Computed values

[HSE06] α-quartz SiO2, iridium substituting for silicon, lowest-energy configuration for each charge state (remark: the supercell may bias an open shell's anisotropy; not checked against measurements): change in defect formation energy at -1.5% volumetric strain under hydrostatic deformation, charge state -1, Fermi level at the VBM = 36 meV, change in defect formation energy at +1.5% volumetric strain under hydrostatic deformation, charge state -1, Fermi level at the VBM = -32 meV, formation enthalpy change of the defect in charge state -1 with -2% equibiaxial strain in the (001) plane, Fermi energy at the valence-band edge = -19 meV, formation enthalpy change of the defect in charge state -1 with +2% equibiaxial strain in the (001) plane, Fermi energy at the valence-band edge = 39 meV, change in defect formation energy at -1% strain under uniaxial stress along [100] for charge state -1, most favorable orientation, Fermi level at the VBM = -40 meV, change in defect formation energy at +1% strain under uniaxial stress along [100] for charge state -1, most favorable orientation, Fermi level at the VBM = -70 meV
[harmonic transition-state theory on rev-vdW-DF2] loss of one Cl atom from adsorbed SiCl3CH3 to the surface, forming SiCl2CH3* and Cl*, on Si-terminated NbSi2(10-12) (remark: this method missed its lab check on barriers): log10 kf(200 °C) in s⁻¹ = 6.6, log10 kf(300 °C) in s⁻¹ = 7.5, log10 kf(400 °C) in s⁻¹ = 8.2, log10 of the site-normalized backward rate constant in s⁻¹ at unit coverages, 300 °C = -0.1, base-10 logarithm of the reactive sticking coefficient at 300 °C = -5.2
[optB88-vdW//rev-vdW-DF2] the reaction CH3N* → CH2N* + H* on Al/Ni-terminated NiAl(110) (remark: not checked against measurements): energy change of the surface reaction, each species adsorbed on its own = 0.46 eV
[PBEsol + Boltzmann transport] D019 MoIr3 (remark: the same calculation in r2SCAN missed its lab check): EMFP at 295 K, ∥ a (ρλ product / phonon-limited resistivity) = 7.00 nm, electron mean free path λ along c at 295 K, from the ρλ product and the phonon-limited resistivity = 6.35 nm, current-weighted average electronic mean free path in the a direction at 295 K = 8.03 nm, current-weighted electron MFP along c at 295 K = 7.80 nm
[harmonic transition-state theory on rev-vdW-DF2] TiCl4(ads) + AlH3(ads) → AlH3Cl(ads) + TiCl3(ads) on Al-terminated γ-TiAl(110) (remark: this method missed its lab check on barriers; a bond is so stretched that an adsorbate may be little more than its pieces): log10 of the site-normalized backward rate constant in s⁻¹ at unit coverages, 300 °C = 7.0
[r2SCAN+rVV10] free-standing ZrO2 slab (parent phase: polar orthorhombic Pca21, orientation: (101), cation layers: 8), polar c axis, 1 O replaced by N on the positive surface and as many H⁺ adsorbed on the negative surface per 37 Å² cell (remark: not checked against measurements): E_surf (mean of both faces, relative to the crystal and free NH3 and H2O at 0 K) = 2.15 J/m2, formation energy relative to bulk monoclinic P21/c and gas-phase NH3 and H2O at 0 K = 656.8 meV per cation, E(parent bulk) − E(monoclinic P21/c bulk) = 34.8 meV per cation, total-energy change from the pristine slab per charge pair introduced at the surfaces, with NH3 as reactant and H2O as product (negative = exothermic) = 0.032 eV
[RPBE] P solute atom at a CSL interface of Mo(110) and Ru(0001), one impurity atom per 1.05 nm², near-coincidence match of 15:16 surface cells, in-plane rotation 24.7°, misfit accommodated by straining the ruthenium 3% and 0.9% (remark: the same calculation in r2SCAN missed its lab check; an idealized interface, with no sites tried inside the Ru): change in ideal work of separation per segregant atom, Rice-Wang thermodynamic model, segregant on the Ru fracture surface (negative if embrittling) = -1.17 eV
[HSE06 (relaxed in HSE06)] N_O in a-InGaZnO4, oxygen position formerly bound to gallium (1.82 Å), zinc (2.01 Å) and indium (2.11 Å) (remark: a learned potential made the glass; not checked against measurements, and a related check on crystals missed; one site in one model): effective electron–electron correlation energy U = -0.58 eV
[PBEsol ΔSCF on r2SCAN+rVV10 geometries] uncovered (0001) face of ruthenium, C atom (in C12H10Mo; bonded to H and 2 C, and to 2 Ru of the surface) of reacted Mo(C6H6)2 (split into C12H10Mo (on Ru) and 2 × H (on Ru)), adsorption density 0.99 nm⁻² (remark: not checked against measurements; other products may be lower): core-level C 1s binding-energy shift (relative to C bonded to H, 2 C and Mo in gaseous Mo(C6H6)2, after adding the adsorbate-free surface's work function) = -0.04 eV
[PBEsol ΔSCF on r2SCAN+rVV10 geometries] uncovered (110) face of tungsten, surface W atom (bonded to 10 W, and to Ga of the adsorbate; level with the adsorbate-free surface's top heavy atom; one of 3 alike) beside reacted GaMe3 (split into CH3Ga (on W) and 2 × CH3 (on W)), adsorption density 0.88 nm⁻² (remark: its lab check passed, but had no case like this; other products may be lower): BE(W 4f7/2) relative to the Fermi edge with single-line experimental calibration = 31.04 eV, W 4f7/2 core-level shift with respect to the substrate line = -0.35 eV
[r2SCAN+rVV10] OH-terminated amorphous HfO2 (6.7 OH nm⁻²), reaction OH* + FC6H4NH2 → C6H5FN* + H2O, 1.19 nm² supercell (remark: this method missed its lab check on barriers; a lower path may exist; one patch of a glass that a learned potential made): Ea from the adsorbed state = 1.06 eV, ETS relative to the separated reactants = -0.36 eV
[r2SCAN+rVV10] freestanding rutile-type GeO2 (P42/mnm) nanosheet with (110) faces and a thickness of 4 cation layers, double-sided adsorption, 1 H2O per side per (2×1) cell of 36 Å² (remark: not checked against measurements): surface stress along the 5.75 Å cell edge (tensile positive) = 2.36 N/m, τ⊥ (surface stress normal to the 5.75 Å cell edge, tension positive) = -0.04 N/m, absolute value of the shear surface stress τxy with x parallel to the 5.75 Å lattice vector = 0.00 N/m
[PBEsol] cubic Pt (space group Fm-3m, #225), isolated [111] wire in vacuum, 0.58 nm in diameter,, 12 atoms in one repeat length (remark: not checked against measurements): energy per atom relative to the bulk crystal at 0 K = 1.650 eV per atom, (E − E_bulk)/A at 0 K (A the nominal surface area) = 2.56 J/m2
[CCSD(T)//PBE0-D3(BJ)] gas-phase reaction SnH3(NEtMe) → SnH4 + MeN=CHMe (remark: not checked against measurements): reaction enthalpy at 298 K = 60.1 kJ/mol
[PBEsol] β-Si3N4(0001) with 6.0 NH2/nm² and 6.0 NH/nm², band of the antisymmetric N-H stretch of weakly hydrogen-bonded NH2 bonded to Si (2 modes per cell) at the reacting site after the step N-H* + Si(nPr)Cl3 → N-Si(nPr)Cl2* + HCl, cell area 1.5 nm² (remark: the product may have lower forms): ⟨d⟩ of the stretching bonds = 1.023 Å
[ωB97M-V/SMD//B3LYP-D4 with no outer waters and a literature proton hydration energy] aqueous-phase complexation reaction Hf(OH)4(H2O)2 + H2NSO3⁻ + H⁺ ⇌ Hf(H2NSO3)(OH)3(H2O)2 + H2O, ligand, in any protonation state: sulfamate (remark: not checked against measurements, and ωB97M-V/SMD's mean absolute error on binding constants is 8.1 log units): log_10 K (25 °C) = 4.7, standard reaction free energy ΔG° at 25 °C = -26.7 kJ/mol
[rev-vdW-DF2] reaction Mo(PhEt)2* → Mo(cyclo[C(CHCH3)CHCHCHCHCH])(PhEt)* + H* on Mo(110) precovered with 4.6 NH per nm², 1.75 nm² cell, PhEt: ethylbenzene (remark: this method missed its lab check on clean surfaces' barriers): reaction barrier measured from the adsorbed reactant = 0.18 eV, difference in gas-referenced transition-state energy between the covered and clean surfaces (covered − clean) = 0.83 eV
[harmonic transition-state theory on optB88-vdW//rev-vdW-DF2] the reaction CH3N(C)CH2CH(CH3)O* → CH3N(C)CH2CH(CH2)O* + H* on Ni(111) (remark: the same calculation in rev-vdW-DF2 missed its lab check on barriers): log10 kf(200 °C) in s⁻¹ = 0.3, log10 kf(300 °C) in s⁻¹ = 2.4, log10 kf(400 °C) in s⁻¹ = 4.0, log10 of the site-normalized backward rate constant in s⁻¹ at unit coverages, 300 °C = 7.2
[ωB97X-D3(BJ)] MoO2Cl2 + CO → MoOCl2 + CO2 (O transfer, gas phase): Mo–O bond distance (reacting bond, first reactant) = 1.66 Å, Mayer bond order of the reacting Mo-O bond in the first reactant = 1.99, net charge on the Mo atom in reactant 1 by Hirshfeld partitioning = 0.89 e
[PBE0-D3(BJ)//ωB97X-D3(BJ)] the gas-phase dissociation ZrCpF3 → ZrCpF2 + F (remark: not checked against measurements): bond strength (BDE, 0 K) = 6.29 eV
[B3LYP-D4/C-PCM] second transition state in the aqueous oxidation of the Si-Sn bond of Si(OH)3-SnH3 (a cluster model of SiGeSn) by peracetic acid, 3 further explicit waters, etchant at 1 mol/L, multistep oxidation; at this point: Si-Sn breaks and H transfer: length of the Si–Sn bond to the leaving group = 3.159 Å, magnitude of the imaginary vibrational frequency = 105 cm^-1
[harmonic transition-state theory on r2SCAN+rVV10//rev-vdW-DF2] reaction Rh(acac)(CO)2* → Rh(CH3C(O)CHC(CH2)O)(CO)2* + H* on Rh(111) precovered with 10.2 O per nm², 1.57 nm² cell, acac: acetylacetonate (remark: the same calculation in rev-vdW-DF2 missed its lab check on clean surfaces' barriers; the slab's lower magnetic state isn't used; may be too fast, as any rise to the separated fragments isn't counted): log10 kf(200 °C) in s⁻¹ = -2.4, log10 kf(300 °C) in s⁻¹ = 0.2, log10 kf(400 °C) in s⁻¹ = 2.1, log10 of the probability of reaction per impinging gas molecule at 300 °C, provided the layer does not block it = -6.4
[scalar-relativistic r2SCAN] pair of neutral O and Ar atoms in vacuum, lowest-energy state found, with respect to the isolated atoms (remark: not checked against measurements): interatomic potential energy U(r) at r = 0.1 Å = 10677.7 eV, interatomic potential energy U(r) at r = 0.125 Å = 7501.9 eV, interatomic potential energy U(r) at r = 0.15 Å = 5543.7 eV, interatomic potential energy U(r) at r = 0.2 Å = 3293.4 eV, interatomic potential energy U(r) at r = 0.25 Å = 2081.0 eV, interatomic potential energy U(r) at r = 0.3 Å = 1379.5 eV
[r2SCAN] a-InGaZnO (In:Ga:Zn = 4:1:1), O atom (bonded to 2 In and 1 Ga; 2.68 Å from the defect) at an O vacancy holding one H (charge -1; as H on metal; the missing O was bonded to 1 In and 2 Ga; nearest metals Zn at 1.7 Å, In at 1.8 Å, In at 2.3 Å, In at 2.4 Å and Ga at 3.5 Å) (remark: not checked against measurements; a learned potential made the glass; metals trap two of the electrons, and in HSE06 such forms are almost never as stable as charge +1; without the cell's charged background, about 0.2 eV higher per unit of positive charge; with the core hole its sign may differ): O 1s BE shift (initial state only) vs. mean O BE of the defect-free film = -0.55 eV, initial-state O 1s core-level binding energy shift relative to the same atom in the defect-free structure = -0.21 eV
[DLPNO-CCSD(T)/CBS//B3LYP-D4 plus ωB97M-V/SMD solvation with no outer waters and a literature proton hydration energy] aqueous equilibrium HI ⇌ I⁻ + H⁺ (remark: the same calculation in ωB97M-V/SMD missed its lab check; the method's mean absolute error on like measurements is 3.2 log units): −log Ka at 25 °C = -7.2
[transition-state theory on optB88-vdW//r2SCAN+rVV10 (no better than guessing on published processes)] adsorbate-free Cu(111) against model SiOCH (methylated a-SiO2, 2.8 Si-bound CH3 and 1.4 OH per square nanometre), initial uptake of bis(ethylcyclopentadienyl)ruthenium after the inhibitor tris(dimethylamino)(methyl)silane (100 Pa; a layer with a one-molecule gap in each cell wherever it stays, which leaves SiOCH with none), precursor pressure of 10 Pa (remark: r2SCAN+rVV10 missed its lab check on sticking probabilities; first steps on ideal surfaces, not a film's selectivity; one patch of a glass that a learned potential made; the limits are for a further step that takes 1 s or no time; the slab may have a lower form; this approach missed its lab check on selectivity; uptake on Cu(111) may be too high; uptake on SiOCH may be too high): lower limit of log10 of the uptake-rate ratio Cu(111)/SiOCH at 150 °C = 9.4, lower limit of log10 of the uptake-rate ratio Cu(111)/SiOCH at 250 °C = 9.8, lower limit of log10 of the uptake-rate ratio Cu(111)/SiOCH at 350 °C = 7.6, upper limit of log10 of the uptake rate on Cu(111) over that on SiOCH at 150 °C = 18.1, upper limit of log10 of the uptake rate on Cu(111) over that on SiOCH at 250 °C = 13.2, upper limit of log10 of the uptake rate on Cu(111) over that on SiOCH at 350 °C = 10.4
[harmonic transition-state theory on RPBE//rev-vdW-DF2] SiH3Cl(ads) → SiH3(ads) + Cl(ads) on Si-terminated RhSi(011) (MnP type, axes b < a < c) (remark: the saddle is mainly another motion than the bond's breaking): log10 kf(200 °C) in s⁻¹ = 11.8, log10 kf(300 °C) in s⁻¹ = 11.9, log10 kf(400 °C) in s⁻¹ = 11.9, log10 of the site-normalized backward rate constant in s⁻¹ at unit coverages, 300 °C = 2.8, base-10 logarithm of the reactive sticking coefficient at 300 °C = -5.0
[PBEsol] P42/nmc-phase Hf0.5Zr0.5O2 whose cation sites are 12.5% Nd and whose O sites are 3.12% vacant, the vacancies compensating the dopant, zero stress, one Hf14Zr14Nd4O62 special quasirandom structure (SQS) (remark: not checked against measurements): shortest pseudocubic lattice parameter = 5.123 Å, bpc (apc ≤ bpc ≤ cpc) = 5.127 Å, maximum pseudocubic lattice parameter = 5.159 Å
[rev-vdW-DF2] surface reaction CHCHCHCCH_ads → CHCCHCHC_ads + H_ads on single-crystal Cu(111) (remark: not checked against measurements): energy change of the surface reaction, each species adsorbed on its own = 0.46 eV
[DD-RSH-CAM] wurtzite AlN (space group P63mc), Si on N's site: nearest-neighbor Si-N distance (charge state +5) = 1.77 Å, displacement of Si from the lattice site in charge state +5 = 1.54 Å, nearest-neighbor Si-N distance (charge state +2) = 1.89 Å, displacement of Si from the lattice site in charge state +2 = 0.57 Å, nearest-neighbor Si-Al distance (charge state +1) = 2.26 Å, displacement of Si from the lattice site in charge state +1 = 0.16 Å
[CCSD(T) with measured sublimation enthalpies and rev-vdW-DF2's formation energy of the solid] the reaction TiF4(g) + 4/3 Si3H8(g) → TiSi2(s) + 2 SiF2(g) + 16/3 H2(g): ΔHr at 298 K = 0.29 eV
[PBEsol] fcc Al, nickel on a lattice site (remark: this method missed its lab check): trace of the relaxation volume tensor = -10.9 Å^3, formation energy sensitivity to equibiaxial tensile strain in the (111) plane, ∂E_form/∂ε = 62 meV/%, ∂E_form/∂ε for [100] uniaxial loading with free lateral relaxation, tensile strain positive = 17 meV/%